Within HSE06-D3(BJ)//r2SCAN+rVV10, the etch step (*O)2SiF2 + HCl(g) + NH3(g) → (*O)SiClF2 + *OH + NH3(g) (HCl breaking the Si-O back bond, with NH3 as the proton's relay; once the site has reacted with 1 HF) on α-cristobalite SiO₂(101) surface with 4.9 single silanols/nm² (1.63 nm² slab model) is found to have a calculated thin-slab bandgap (before the etch step, surface states included) of 7.72 eV, an energy of the highest occupied state of the initial slab, referenced to vacuum of -9.16 eV, a LUMO level of the slab before the etch step (E_vac = 0) of -1.44 eV, a calculated electronic gap of the thin product slab (surface states included, no gas-phase products present) of 7.51 eV, a slab HOMO energy vs. vacuum after reaction, with any gas-phase product removed of -8.84 eV and an E_LUMO of the reacted slab (E_vac = 0, any gas product removed) of -1.33 eV. Within HSE06-D3(BJ)//r2SCAN+rVV10, the etch step (*Si)2SiF2 + HCl(g) → (*Si)SiClF2 + *SiH (HCl breaking the Si-Si back bond; once the site has reacted with 1 F2) on Si(111) surface with each topmost Si atom bonded to one F atom (1.15 nm² slab model) (remark: an adsorbed atom starts beneath the surface; its k-points omit Γ, so the gap may be too wide) is found to have a calculated thin-slab bandgap (before the etch step, surface states included) of 1.90 eV, an energy of the highest occupied state of the initial slab, referenced to vacuum of -7.34 eV, a LUMO level of the slab before the etch step (E_vac = 0) of -5.44 eV and a calculated gap between the highest occupied and lowest unoccupied levels of the thin slab at the TS, including surface states of 1.90 eV.